formula	symmetry	case	functional	result
TaPt4S10	#12	(100) in-plane biaxial strain of -3%	PBE+D3(BJ)	elastic strain energy 13.19 meV per atom; mean in-plane stress (negative in compression) -3.954 GPa
Mn2FePd3	#65	[100]–[001] shear strain: +1.8%	DFT-PBEsol	DOS near EF (about ±0.2 eV) 0.919 states/eV per atom; spin polarization P close to the Fermi level -63.91 %; max. atomic spin moment ms 3.673 μ_B; elastic strain energy 1.252 meV per atom; shear stress component 1.609 GPa